Calculated properties

| Compound | Space group | System | Method | Remark | Result |
|---|---|---|---|---|---|
| fourth intermediate in the aqueous oxidation of the Ge-Sn bond of GeF3-SnH3 (a cluster model of GeSn) by HO2⁻ | - | 3 further explicit waters, etchant at 1 mol/L, multistep oxidation; at this point: with the bond broken and nothing in its place | B3LYP-D4/C-PCM | - | distance between the central Ge and the leaving Sn 5.264 Å |
| hexagonal tantalum disilicide | #180 | Pd diffusion via vacancies, on Ta's site, paired with a vacancy of Ta | optB86b-vdW on r2SCAN geometries | the same calculation in r2SCAN missed its lab check; an upper bound | activation energy for diffusion with a frozen-in vacancy concentration 5.03 eV |
| α-cristobalite SiO2(101) with 4.9 single silanols per nm² | - | band of the Si-O stretch of OH bonded to Hf and Si (one mode per cell) at the reacting site before the step O-HfI3* + H2S → O-HfI2(SH)* + HI (earlier: HfI4 binds at O-H and loses I as HI), 1.6 nm² cell | DFT (PBEsol) | - | d$_{avg}$ of the bonds involved in the stretching mode 1.689 Å |
| reaction CH$_{3}$CH$_{2}$I* → CH$_{3}$CHI* + H* on Ru(0001) precovered with 1.3 DMPD per nm² | - | 1.59 nm² cell, dmpd: 2,4-dimethylpentadienyl | harmonic transition-state theory on optB88-vdW//rev-vdW-DF2 | the same calculation in rev-vdW-DF2 missed its lab check on clean surfaces' barriers; any barrier to entering the layer is left out; only an estimate, as no saddle converged; further bonds break past the saddle | log10 of the reactive sticking probability at 300 °C, assuming no blocking by the layer -0.3 |
| PtAl2 | Fm-3m | free-standing 0.42 nm thick (110) film, 2 atomic layers, 300 K, current along [001] | PBEsol on rescaled r2SCAN geometries | not checked against measurements | G$_{ball}$/W (ΔE$_{F}$ = -0.2 eV) 4.89 G₀/nm; G$_{ball}$/W (ΔE$_{F}$ = -0.1 eV) 5.04 G₀/nm; G$_{ball}$/W (ΔE$_{F}$ = +0.1 eV) 5.96 G₀/nm; G$_{ball}$/W (ΔE$_{F}$ = +0.2 eV) 4.87 G₀/nm |
| the reaction Ni(CH2CHCH2)(Cp)* → Ni(Cp)* + CH2CHCH2* on Al/Ni-terminated NiAl(110) precovered with 5.3 CH3 per nm² | - | 0.94 nm² cell | r2SCAN+rVV10//rev-vdW-DF2 | the same calculation in rev-vdW-DF2 missed its lab check on clean surfaces' barriers; DFT didn't follow the whole path; the clean surface's value is doubtful; it binds differently on the clean surface | ΔE$_{TS}$ relative to the clean surface (gas-phase reference for both) -0.08 eV |
| α-Al2O3 | R-3c | La on Al's site next to Mg on Al's site, charge 0, spin 1/2, about C1 symmetry, nucleus: O with 2 Al at 1.87 to 1.92 Å, 1 Mg at 2.00 Å, 1 O at 2.12 Å and 1 La at 2.18 Å, 2.12 Å from the atom with the most spin | HSE06 hybrid DFT | - | smallest-magnitude principal value of the ¹⁷O hyperfine tensor -6.83 MHz; ¹⁷O A-tensor eigenvalue of intermediate magnitude -7.30 MHz; ¹⁷O HFC principal value A$_{ii}$ (greatest in magnitude) -215 MHz; core-polarization contribution to the ¹⁷O isotropic hyperfine coupling constant 58.0 MHz |
| silicon dangling bond with back bonds to two oxygen atoms and one silicon atom near the interface of SiO$_{2}$ with Si$_{0.75}$Ge$_{0.25}$(110) strained to match the silicon lattice | - | 1.4 Å into the amorphous SiO2 from interface 1, total charge 0, reaction: Si• + H2S → Si-SH + H | HSE06 hybrid DFT | one path at one site in one model; the bonds that change differ from those named; the released atom ends up bonded, not free; an end point may not be fully relaxed; more than one step, with one saddle converged; not checked against measurements | barrier height for the reverse reaction 1.53 eV |
| tetragonal MgZnSe$_{2}$ | #115 | Sn dopant on a Mg site, an ordered alloy | HSE06 hybrid DFT | - | PL FWHM (300 K, hole capture, initial charge +1) 0.43 eV |
| single Rh interstitial in densified amorphous SiO$_{2}$ | - | charge +2, Fermi level at mid-gap, mean over cells' lowest sites | HSE06 on r2SCAN geometries | not checked against measurements; the glass is a bond-switching model | solution energy (atomic Rh reference) 0.15 eV |
| hafnium zirconate | #7 | complex formed by a Si dopant on a Hf site and a C dopant on an O site, polar orthorhombic phase, Hf and Zr in alternate (001) planes, charge +2, on the O site with 2 Hf at 2.12 to 2.24 Å and 2 Zr at 2.15 to 2.26 Å, atom: O with 1 Si at 1.69 Å, 1 Zr at 2.19 Å and 1 Hf at 2.25 Å, 1.7 Å from the defect | PBEsol ΔSCF on r2SCAN geometries | such values missed their lab check | O 1s XPS chemical shift vs. the equivalent site in the defect-free crystal 0.83 eV; ΔE$_{B}$(O 1s) relative to the perfect-crystal O site average 0.60 eV |
| La/Li-substituted BaTiO$_{3}$ in the perovskite structure (1 Ba-site La and 1 Ba-site Li per 8 f.u.) | - | lowest arrangement found, stress-free, space group P4mm | r2SCAN+rVV10 | not checked against measurements | average bond length at the Ti sites 1.950 Å; shortest Ti bond length 1.818 Å; effective coordination number (ECoN) of Ti 5.4; maximum displacement of titanium atoms from their ideal sites 0.22 Å; maximum displacement of oxygen atoms from their ideal sites 0.15 Å |
| 4H-carborundum | - | complex formed by a Ti dopant on a Si site and a Be dopant on a Si site, on the hexagonal site of Si and the quasi-cubic site of Si, net spin 2 μB at charge 0 and 1 μB at charge -1 | HSE06 hybrid DFT | the spin is unsure; such values missed their lab check | energy released on relaxing charge state 0 from the equilibrium geometry of charge state -1 to its own 0.34 eV; Huang–Rhys factor in charge state 0, starting from the geometry of charge state -1 6.3; effective phonon energy ħΩ in charge state 0, along the 0/-1 configuration coordinate 45 meV; energy released on relaxing charge state -1 from the equilibrium geometry of charge state 0 to its own 0.51 eV; Huang–Rhys factor in charge state -1, starting from the geometry of charge state 0 6.8; effective phonon energy ħΩ in charge state -1, along the 0/-1 configuration coordinate 69 meV |
| monoclinic zirconium(IV) oxide | #14 | Co dopant on a Zr site, charge -2, spin 3/2, about C1 symmetry, nucleus: O with 3 Zr at 2.11 to 2.21 Å and 1 Co at 2.23 Å, 2.23 Å from the atom with the most spin | HSE06 hybrid DFT | - | smallest-magnitude principal value of the ¹⁷O hyperfine tensor -7.31 MHz; ¹⁷O A-tensor eigenvalue of intermediate magnitude -7.36 MHz; ¹⁷O HFC principal value A$_{ii}$ (greatest in magnitude) -13.2 MHz; core-polarization contribution to the ¹⁷O isotropic hyperfine coupling constant 0.89 MHz |
| pristine β-Si$_{3}$N$_{4}$(0001) | - | band of the antisymmetric C-H stretch of CH3 bonded to Si (the higher in wavenumber of 2 such; 2 modes per cell) at the reacting site after the step SiMe3(NMe2) → SiMe3* + NMe2*, 1.5 nm² cell | DFT (PBEsol) | not checked against measurements; the product may have lower forms; rough, from few k-points | total in-plane IR intensity per cell (both components added) 17 km/mol |
| bixbyite In$_{2}$O$_{3}$ exposing an adsorbate-free (111) plane | - | C atom (bonded to 3 H and C; 2.3 Å above the adsorbate-free surface's top heavy atom; one of 3 alike) of intact adsorbed Hf(NEtMe)4, coverage 0.56 per nm² | PBEsol ΔSCF on r2SCAN+rVV10 geometries | its lab check passed, but had no case like this | C 1s core ionization energy (relative to the vacuum level of the surface with no adsorbate, calibrated using one experimental peak) 289.87 eV |